Calculated properties

| compound | symmetry | functional | result |
|---|---|---|---|
| V₅Rh₆Si | #71 | r2SCAN | net magnetization 0.00 μB/atom |
| Ba₆Rh₂PtAg | #146 | r2SCAN | plasma frequency 2.20 eV; Fermi-surface rms average of vF 3.22 ×10⁵ m/s; ρλ 34.0 ×10⁻¹⁶ Ω m²; minimum unscreened plasma frequency 1.95 eV; maximum plasma frequency 2.63 eV; resistivity–mean free path product along the best axis 24.5 ×10⁻¹⁶ Ω m² |